DFT results

CH$_3$OH* dissociation into CH$_3$* and OH* on Rh(111) by RPBE//rev-vdW-DF2 → activation barrier from the adsorbed reactant 1.99 eV, energy of the transition state relative to the gas-phase reactant 1.96 eV
surface reaction cyclo[CH(O)CHCHCHCHCHCHCH](ads) → cyclo[C(O)CHCHCHCHCHCHCH](ads) + H(ads) on Cu(111) by RPBE//rev-vdW-DF2 → activation barrier from the adsorbed reactant 0.55 eV
formation of NH* and C* from CNH* on the Si-terminated (021) facet of TiSi$_2$ in the C49 structure (axis convention a < c < b) by RPBE//rev-vdW-DF2 → activation barrier from the adsorbed reactant 0.76 eV
scission of surface-bound CH$_2$OH into surface-bound CH$_2$ and OH on the Al/Co termination of CoAl(110) by r²SCAN+rVV10//rev-vdW-DF2 (remark: the same calculation in rev-vdW-DF2 missed its lab check; the slab's lower magnetic state isn't used) → activation barrier from the adsorbed reactant 0.13 eV
loss of one H atom from adsorbed CHCHCHCCHCHO to the Ir(111) surface, leaving CHCHCHCCHCO* and H* by RPBE//rev-vdW-DF2 → activation barrier from the adsorbed reactant 0.14 eV
loss of one H atom from adsorbed CH$_3$C(CH$_2$)OH to the Ru(10$\bar{1}$5) surface, leaving CH$_3$C(CH)OH* and H* by RPBE//rev-vdW-DF2 → activation barrier from the adsorbed reactant 0.59 eV, energy of the transition state relative to the gas-phase reactant -0.28 eV
reaction Ti(CH3CH(CH3)O)4* → Ti(CH3CH(CH3)O)3(CH3C(CH3)O)* + H* on Al-terminated Al3Ti(110) precovered with 5.9 CH3 per nm², 1.87 nm² cell by RPBE//rev-vdW-DF2 (remark: an adsorbed state may be short-lived; the barrier may be too low, as DFT didn't follow the whole path; the reactant is unbound in this method, so this means little) → activation barrier from the adsorbed reactant 5.81 eV
the reaction Ti(HI)(NH)I* → Ti(NH)I* + HI* on N/Ti-terminated TiN(100) by rev-vdW-DF2 (remark: this method missed its lab check; the top lies below the separated reactants or products) → activation barrier from the adsorbed reactant 0.28 eV
dissociation step c-CH(SiCl)CHCHCHCH(ad) → c-C5H5(ad) + SiCl(ad) on the Si-terminated (011) facet of IrSi (axis convention b < a < c) by optB88-vdW//rev-vdW-DF2 (remark: the same calculation in rev-vdW-DF2 missed its lab check) → activation barrier from the adsorbed reactant 0.70 eV
reaction Al(N(CH$_3$)$_2$)* → Al* + N(CH$_3$)$_2$* on Al/Ni-terminated NiAl(110) by r²SCAN+rVV10//rev-vdW-DF2 (remark: the same calculation in rev-vdW-DF2 missed its lab check; the saddle has no imaginary mode on a rigid slab) → activation barrier from the adsorbed reactant 1.51 eV
Mo(CH$_3$)Cl$_2$* dissociation into MoCl$_2$* and CH$_3$* on Mo(110) by optB88-vdW//rev-vdW-DF2 (remark: the same calculation in rev-vdW-DF2 missed its lab check) → activation barrier from the adsorbed reactant 0.03 eV
decomposition of adsorbed MoO$_2$ to adsorbed MoO and adsorbed O on silicon-terminated tetragonal MoSi$_2$(112) with 12.1 preadsorbed oxygen atoms per square nanometer, 1.24 nm² cell by optB88-vdW//rev-vdW-DF2 (remark: the same calculation in rev-vdW-DF2 missed its lab check on clean surfaces' barriers; the surface itself rearranges; the layer rearranges into a higher form than its reference, and a lower one may exist; the layer has a lower arrangement that the search missed; may include a further rebuilding of the surface) → activation barrier from the adsorbed reactant 1.20 eV